scandium carbide (Sc2C) (space group No. 164) by r²SCAN -> cell volume per atom 18.1 Å3/atom
Sr2Al2Sn3 (space group C2/m) by GGA-PBEsol -> cell volume per atom 26.9 Å3/atom